Computed values

Compound, Symmetry, Method, Remark, DOS within ~0.2 eV of EF [states/eV per atom]
tetraphosphorus triselenide (P4Se3), "R-3m, #166", rev-vdW-DF2, doubtful: it relaxed to a cell whose proportions differ from the given one's by over 8%, 0.086